At the ωB97M-V//ωB97X-D3(BJ) level, gaseous SnMe2 (name: dimethyltin) shows a Sn 5p contribution to the orbital occupied by the extra electron at the optimized anion geometry of 96 % and an RMS radius of the excess-electron orbital in the relaxed anion of 2.2 angstrom.
At the ωB97M-V//ωB97X-D3(BJ) level, gaseous SnMe(SiH3) (name: methyl(silyl)tin) shows a Sn 5p contribution to the orbital occupied by the extra electron at the optimized anion geometry of 91 %, a H 1s contribution to the orbital occupied by the extra electron at the optimized anion geometry of 6 % and an RMS radius of the excess-electron orbital in the relaxed anion of 2.1 angstrom.
According to ωB97M-V//ωB97X-D3(BJ), gaseous SnMe3(NEt2) (name: (diethylamido)trimethyltin) (remark: the ion is at best metastable) has a Sn 5p contribution to the orbital occupied by the extra electron at the optimized anion geometry of 34 %, a Sn 5s contribution to the orbital occupied by the extra electron at the optimized anion geometry of 17 %, a N 2p contribution to the orbital occupied by the extra electron at the optimized anion geometry of 16 %, a C 2p contribution to the orbital occupied by the extra electron at the optimized anion geometry of 13 %, a H 1s contribution to the orbital occupied by the extra electron at the optimized anion geometry of 6 % and a C 2s contribution to the orbital occupied by the extra electron at the optimized anion geometry of 5 %.
According to ωB97M-V//ωB97X-D3(BJ), gaseous SnMe2(OMe)2 (name: dimethoxodimethyltin) has a Sn 5p contribution to the orbital occupied by the extra electron at the optimized anion geometry of 40 %, an O 2p contribution to the orbital occupied by the extra electron at the optimized anion geometry of 22 %, a Sn 5s contribution to the orbital occupied by the extra electron at the optimized anion geometry of 21 %, a C 2p contribution to the orbital occupied by the extra electron at the optimized anion geometry of 6 %, a H 1s contribution to the orbital occupied by the extra electron at the optimized anion geometry of 4 % and a weight of the relaxed anion's excess-electron orbital outside the span of the occupied free-atom shells of 4 %.